Calculations on Sn3TaS6Se2 [Pm] with rev-vdW-DF2 yield a calculated band-gap energy of 0.00 eV.
Calculations on a neutral H interstitial in SnGe6Se3Te4 [Cm] (56-atom cell, from the pure elements) with hybrid DFT (HSE06) (remark: doubtful: it includes the strain energy of another functional's geometry) yield an E_form of 1.19 eV.